crystal  space group  case  method  remark  result
orthorhombic Ti<sub>2</sub>Co<sub>4</sub>AgAl  Cmmm  -  PBEsol  -  DOS within ~0.2 eV of E<sub>F</sub> 0.443 states/eV per atom
NaAu2CdGe2  Imm2  (100) surface, 6.4 Å film  PBE  doubtful  DOS within ~0.2 eV of E<sub>F</sub> 0.227 states/eV per atom
monoclinic Ti<sub>2</sub>Nb<sub>5</sub>  C2/m  (110)-oriented surface, slab thickness = 13.5 Å  LDA  -  DOS within ~0.2 eV of E<sub>F</sub> 1.560 states/eV per atom
Heusler Co<sub>2</sub>FeGe  -  -  revPBE  doubtful  DOS within ~0.2 eV of E<sub>F</sub> 0.736 states/eV per atom; near-E<sub>F</sub> spin polarization -49.71 %